compound & symmetry & system & functional & remark & ΔE_sub [eV] \\
\hline
Hf2TaSe6 & P-3m1 & Cl substituting for Se (site 2 of 3), 1 in 24 & rev-vdW-DF2 & doubtful & -0.79 \\
orthorhombic Mg₃Zn₂O₅ & Immm & point defect Ga_Zn, 1 in 10 & PET-OMat-S (machine-learned potential) & - & 0.63 \\
zinc-blende CdTe & F-43m & Se substituting for Te, 1 in 16 & DFT-r2SCAN & doubtful: it includes the strain energy of another functional's geometry & -0.30 \\
trigonal In₂Ga₂Se₃Te & P3m1 & point defect Bi_Te, 1 in 4 & PBE+D3(BJ) & - & 0.95 \\
Ge7Si & R3 & As substituting for Si, 1 in 4 & DFT-PBEsol & - & 0.04 \\
rhombohedral GaIn₃O₆ & R3 & point defect Ge_Ga, 1 in 4 & rSCAN & doubtful: it includes the strain energy of another functional's geometry & 1.68 \\
TiGe3Si2N8 & Pm & C substituting for N (site 2 of 8), 1 in 24 & SevenNet-0 (machine-learned potential) & - & 3.22 \\
rhombohedral MgCdSnSiO₆ & R3 & point defect Sb_Mg, 1 in 4 & MACE-MPA-0 (machine-learned potential) & - & 4.66 \\
tetragonal CuTi₂S₄ & I4₁/amd & point defect Ga_Cu, 1 in 4 & PET-OMAD-S (machine-learned potential) & - & 0.11 \\
CuAu-ordered copper indium selenide & - & point defect Pb_In, 1 in 8 & PET-OMAD-S (machine-learned potential) & - & 0.92 \\
trigonal Si₃CGe₂ & P3m1 & point defect B_C, under +2.25% of biaxial strain in the (0001) plane (on the ordered crystal's own axes), 1 in 4 & DFT-PBEsol & - & -1.19 \\
cubic potassium magnesium hydride & Pm-3m & point defect Ba_K, 1 in 8 & SevenNet-0 (machine-learned potential) & - & -1.10 \\
orthorhombic ZrTiSi₄ & Amm2 & point defect Hf_Ti, 1 in 5 & PET-MAD-S 1.6 (machine-learned potential) & - & 0.02 \\
tetragonal CoNiSi₄ & P4/mmm & point defect Mn_Co, 1 in 4 & DFT (LDA) & doubtful: it includes the strain energy of another functional's geometry & 1.17 \\
hexagonal CaCuP & P6₃/mmc & point defect S_P, 1 in 8 & DFT (LDA) & doubtful: it includes the strain energy of another functional's geometry & -0.28 \\
orthorhombic In₆P₅As & C222 & point defect Ga_In (next to 1 As and 3 P), 1 in 12 & r2SCAN+D3(BJ)-ATM & - & -0.12 \\
orthorhombic SrB₄S₇ & Pmn2₁ & point defect K_Sr, 1 in 4 & DFT-PBEsol & - & 3.10 \\
SnSi2Ge3 & I-4m2 & Sb substituting for Sn, 1 in 5 & DFT (LDA) & - & 0.65 \\
YGa2N3 & P3m1 & Zn substituting for Ga (site 2 of 2), 1 in 8 & WC & doubtful: it includes the strain energy of another functional's geometry & 2.16 \\
orthorhombic InGaP₂ & Pmn2₁ & point defect Sn_Ga, under -2.25% of biaxial strain in the (001) plane, 1 in 8 & PBE+D3(BJ) & doubtful: it includes the strain energy of another functional's geometry & 1.84 \\
BeTeO4 & I-4 & Au substituting for Be, 1 in 5 & DFT (LDA) & doubtful: it includes the strain energy of another functional's geometry & 7.32 \\
MoSSe & P-6m2 & As substituting for Se, 1 in 8 & optB86b-vdW & doubtful: it includes the strain energy of another functional's geometry & 1.56 \\
triclinic GeSi₂ & P1 & point defect Al_Ge (next to 1 Ge and 3 Si), 1 in 8 & DFT-PBEsol & doubtful & 0.71 \\
trigonal TiPtSe₄ & P-3m1 & point defect Sb_Pt, 1 in 6 & r2SCAN+D3(BJ)-ATM & doubtful: it includes the strain energy of another functional's geometry & 0.94 \\